When CePd5Ge3 (Pnma) is calculated with DFT-r2SCAN, the average volume per atom is 17.1 Å3/atom.

We ran DFT-r2SCAN on Y6CoSn2 (Imm2) and found that its average volume per atom is 27.5 Å3/atom.

We ran DFT-r2SCAN on Zr2Ti4N3S3 (C2/c) and found that its average volume per atom is 13.2 Å3/atom.

When C9H10Br2N2O3 (P-1) is calculated with r²SCAN+rVV10, the average volume per atom is 10.9 Å3/atom.